DFT results

With r2SCAN+rVV10, we obtain for an M-phase (P21/c) ZrO$_2$ ($\bar{1}$11) film with 6 layers of metal ions and vacuum on both sides (2 substitutional Dy (Zr site, second cation layer) and 1 V_O per 44 Å² supercell, clean slab) (remark: not checked against measurements; includes a move of the O vacancy to the surface; the k-mesh can miss a band edge; 4f levels left out) a depth of the valence band maximum below the vacuum level of the face near the dopants of 6.45 eV, an ionisation energy of the far face of 6.84 eV, an electron affinity E$_{ea}$ of the film face nearer the dopant atoms of 2.42 eV, an electron affinity (EA) at the face farther from the dopants of 2.81 eV and a computed band gap (counting any surface states) of 4.0 eV.
With one-shot HSE06 on r2SCAN+rVV10 orbitals and geometries, we obtain for an isolated ZnO(10$\bar{1}$0) slab of 6 cation planes built from the P6_3mc wurtzite phase (2 × 1 lateral supercell, no passivation, In_Zn ×1 and N_O ×1 per 34 Å² cell, dopants in the second cation plane) (remark: not checked against measurements; the k-mesh can miss a band edge) a depth of the valence band maximum below the vacuum level of the face near the dopants of 6.77 eV, an ionisation energy of the far face of 6.78 eV, an electron affinity E$_{ea}$ of the film face nearer the dopant atoms of 4.62 eV, an electron affinity (EA) at the face farther from the dopants of 4.63 eV and a computed band gap (counting any surface states) of 2.2 eV.
Calculations on a free-standing (210) film of 4 cation layers cut from brookite (Pbca) TiO2 (indexed on a 9.2 × 5.4 × 5.1 Å cell, with 4 HF taken up on each face per 73 Å² cell) with r2SCAN+rVV10 (remark: not checked against measurements; sensitive to the arrangement of H; the k-mesh can miss a band edge) yield an ionisation energy (mean of both faces) of 7.84 eV, an electron affinity averaged over both surfaces of 4.89 eV and a computed band gap (counting any surface states) of 3.0 eV.
Calculations on a free-standing (101) film of 8 cation layers cut from polar orthorhombic (Pca21) Hf0.5Zr0.5O2 (polar axis c, Hf and Zr in alternate planes, 1×2 cell, with 1 × (O²⁻ added on the positive face and O²⁻ taken off on the negative face) per 74 Å² cell) with r2SCAN+rVV10 (remark: the same calculation in HSE06 missed its lab check; the k-mesh can miss a band edge) yield a bulk-referenced ionization potential of the positively polarized surface of 7.08 eV and an ionisation energy from the bulk band edge (polarisation's negative face) of 6.39 eV.
Calculations on an M-phase (P21/c) ZrO$_2$ (001) film with 6 layers of metal ions and vacuum on both sides (2×1 cell with bare faces: 2 In substituted for Zr, 1 V_O, 54 Å² cell, dopant layer = 2nd cation layer from the surface) with one-shot HSE06 on r2SCAN+rVV10 orbitals and geometries (remark: not checked against measurements; the k-mesh can miss a band edge) yield a depth of the valence band maximum below the vacuum level of the face near the dopants of 7.74 eV, an ionisation energy of the far face of 8.85 eV, an electron affinity E$_{ea}$ of the film face nearer the dopant atoms of 3.11 eV, an electron affinity (EA) at the face farther from the dopants of 4.22 eV and a computed band gap (counting any surface states) of 4.6 eV.
Calculations on a slab model of the orthorhombic Pca21 ZrO$_2$ (100) surface (free-standing, 6 cation layers) (c-polar, 1×2 surface cell (51 Å²), clean faces, 1 Y_Zr + 1 H_i, both at the outermost cation layer) with one-shot HSE06 on r2SCAN+rVV10 orbitals and geometries (remark: not checked against measurements; the doped film is only metastable; the k-mesh can miss a band edge) yield a depth of the valence band maximum below the vacuum level of the face near the dopants of 7.23 eV, an ionisation energy of the far face of 8.35 eV, an electron affinity E$_{ea}$ of the film face nearer the dopant atoms of 2.01 eV, an electron affinity (EA) at the face farther from the dopants of 3.13 eV and a computed band gap (counting any surface states) of 5.2 eV.